Computed values

C1 Si6 Sn1 (Pm) by PET-OMat-S (machine-learned potential) => energy of mixing from SnSi3 and CSi3 in the P3m1 structure 26.25 meV/atom